DFT results

DFT (PBE) run on SnCuIn2 (P3m1) finished: formation energy = 0.10 eV/atom